Computed values

Compound; Space group; Case; Functional; Result
W2TiVS8; Cmm2; -; PET-OMAD-S (machine-learned potential); bulk modulus 117 GPa
Ag2Cu3NiSn2; R3m, rhombohedral; pressure: 1.5 GPa; MACE-MPA-0 (machine-learned potential); volume per atom 16 Å³/atom